{"compound": "short-circuited Re/wz-Zn0.67Mg0.33O/Re heterostructure with all layers (0001)-oriented", "system": "8 cation planes, zigzag-ordered minority cations, hcp Re matched to film, monodomain, layers counted from the P-tail interface", "method": "r2SCAN+rVV10", "remark": "not checked against measurements; an interface reacted", "local cation–anion polar displacement normal to the interface at cation plane 1 [Å]": 0.98, "local cation–anion polar displacement normal to the interface at cation plane 2 [Å]": 0.63, "local cation–anion polar displacement normal to the interface at cation plane 3 [Å]": 0.62, "local cation–anion polar displacement normal to the interface at cation plane 4 [Å]": 0.62, "local cation–anion polar displacement normal to the interface at cation plane 5 [Å]": 0.62, "local cation–anion polar displacement normal to the interface at cation plane 6 [Å]": 0.62}
{"compound": "a shorted capacitor of wurtzite Al0.67Sc0.33N (0001) between Ir(111) electrodes", "system": "8 cation planes thick, ordered alloy with zigzag chains of the rarer cation, fcc Ir strained to fit the film, abrupt single-domain model, polarized from bottom to top, with one N moved from the film's outermost layer into the electrode at the bottom interface, one per 55 Å², neutral cell, planes counted from the interface that the polarization points away from", "method": "r2SCAN+rVV10", "remark": "not checked against measurements", "local cation–anion polar displacement normal to the interface at cation plane 1 [Å]": 0.38, "local cation–anion polar displacement normal to the interface at cation plane 2 [Å]": 0.50, "local cation–anion polar displacement normal to the interface at cation plane 3 [Å]": 0.51, "local cation–anion polar displacement normal to the interface at cation plane 4 [Å]": 0.51, "local cation–anion polar displacement normal to the interface at cation plane 5 [Å]": 0.51, "local cation–anion polar displacement normal to the interface at cation plane 6 [Å]": 0.51}